Simulation summary

At the DFT-r2SCAN level, Hf substituting for Ta in TaRuPd2 (P4/mmm) (1 in 8) shows an a-axis lattice constant of 3.837 angstrom, a c lattice constant of 4.065 angstrom, an average distance from the impurity site to the 12 nearest atoms of 2.799 angstrom and a volume change per atom of 0.507 %.

At the DFT-r2SCAN level, B substituting for O (site 2 of 2) in KSrNb2O6 (Cmmm) (1 in 18) shows an a-axis lattice constant of 8.172 angstrom, a unit cell dimension b of 8.093 angstrom, a c lattice constant of 4.012 angstrom, an average distance from the impurity site to the 2 nearest atoms of 2.062 angstrom and a volume change per atom of 2.439 %.

According to rev-vdW-DF2, CGeInV (R3m) has an a-axis lattice constant of 2.977 angstrom, a c lattice constant of 24.52 angstrom, a D_calc of 6.626 g/cm3, a ⟨dNN⟩ of 2.317 angstrom and a mean interlayer d-spacing of 8.175 angstrom.

At the DFT-r2SCAN level, ruthenium incorporated on the cobalt sublattice in β-cobalt aluminide (1 in 16) shows an a-axis lattice constant of 2.835 angstrom, an average distance from the impurity site to the 8 nearest atoms of 2.481 angstrom and a volume change per atom of 1.261 %.

According to r2SCAN+rVV10, zinc incorporated on the antimony sublattice (site 1 of 2) in GST124 (GeSb2Te4) (R3m) (1 in 8) has an a-axis lattice constant of 4.194 angstrom, a c lattice constant of 42.23 angstrom, an average distance from the impurity site to the 6 nearest atoms of 2.918 angstrom and a volume change per atom of -2.833 %.

According to DFT-r2SCAN, gallium incorporated on the aluminum sublattice in Al2Sn4Sr3 (C2/m) (1 in 6) has an a-axis lattice constant of 13.15 angstrom, a unit cell dimension b of 4.525 angstrom, a c lattice constant of 9.536 angstrom, an average distance from the impurity site to the 4 nearest atoms of 2.794 angstrom and a volume change per atom of 0.034 %.

According to DFT-r2SCAN, phosphorus incorporated on the tellurium sublattice (4-fold site) in BTe4Zr4 (C2/m) (1 in 12) has an a-axis lattice constant of 13.61 angstrom, a unit cell dimension b of 3.811 angstrom, a c lattice constant of 9.932 angstrom, an average distance from the impurity site to the 4 nearest atoms of 2.703 angstrom and a volume change per atom of -1.691 %.

According to DFT-r2SCAN, indium incorporated on the tin sublattice (site 1 of 3) in ordered Sn0.1875Ge0.6875Si0.125 (P3m1) (1 in 9) has an a-axis lattice constant of 4.087 angstrom, a c lattice constant of 27.11 angstrom and a volume change per atom of -0.492 %.